Computed values

r2SCAN+U+rVV10 run on YVI₅ (space group P2/c) (remark: the magnetic order is undecided) finished: maximum local magnetic moment = 2.71 Bohr magnetons, magnetization = 0.13 T, lowest energy among non-FM spin configurations, referenced to FM = 0.0 meV per magnetic atom
r2SCAN+rVV10 run on NbSe (space group P-1), no spin finished: volume = 19.4 Å3/atom
r2SCAN run on CuSc2TaN4 (space group Fmm2) finished: volume = 11.0 Å3/atom
r2SCAN+rVV10 run on In₂CrTe₆ (space group P1) finished: formation energy from the elements = -0.32 eV atom⁻¹
r2SCAN run on Zn₂MoO₅ (space group C2) finished: formation energy from the elements = -1.76 eV atom⁻¹
r2SCAN+U run on Fe₂MoO₆ (space group Pbcn) (remark: not an altermagnet, but too close in energy to one to be ranked) finished: current spin polarization along the optimal direction = 0.00 %, max. AM spin splitting = 0.00 eV, mean altermagnetic band splitting = 0.000 eV
r2SCAN run on CaPt₃P₂F₂ (space group C2/m), no spin finished: volume = 15.3 Å3/atom
r2SCAN run on Mn₃IrB (space group Pm3̄m), (310) slab (remark: perhaps lowered by a distortion) finished: specific surface energy = 1.07 J/m2
PBEsol+DMFT at 600 K with a fixed double counting run on CuAu-I-type MnPt finished: DMFT magnetic-ion character of the band-edge states (lesser of the two edge values, 0 if there is no gap or a broad band defines it) = 0.00 %, mean persistent Mn moment (DMFT) = 3.93 Bohr magnetons
PBEsol run on FeB₃ (space group P2₁/m) finished: theoretical energy gap = 0.00 eV
r2SCAN run on MgAl₂SiO₆ (space group P2₁/c) finished: formation energy from the elements = -3.16 eV atom⁻¹
r2SCAN run on Li₂IrTeSe₅ (space group P1̄) finished: formation energy from the elements = -0.58 eV atom⁻¹
r2SCAN run on La₃Mg₄Sb₅O₂₁ (space group P1) finished: total magnetic moment per atom = 0.00 Bohr magnetons per atom
r2SCAN+U run on Bi2Mn3O9 (space group I23) finished: mass per unit volume = 7.02 g/cc, energy relative to competing phases = 123 meV per atom
r2SCAN+rVV10 run on NaHgAs (space group P2₁/m) finished: formation energy from the elements = -0.30 eV atom⁻¹
r2SCAN run on Fe₄Rh₃Pd (space group Im3̄m) finished: modulus of elasticity in shear = 51.9 GPa, elastic modulus (E) = 143 GPa